Simulation summary

r²SCAN on HSE06 geometries gives silicon-site mercury (HgSi) in 4H-silicon carbide (4H polytype, charge -1, spin 1/2, on the hexagonal site of Si, about C1 symmetry, nucleus: Si with 4 C at 1.85 to 1.89 Å, 1.85 Å from the atom with the most spin) (remark: rough, as it's sensitive to the k-mesh; the isotropic part lacks core polarization) an isotropic part of the ²⁹Si hyperfine tensor of 24.1 MHz and an anisotropic ²⁹Si hyperfine constant b (A∥ = a + 2b) of -0.94 MHz.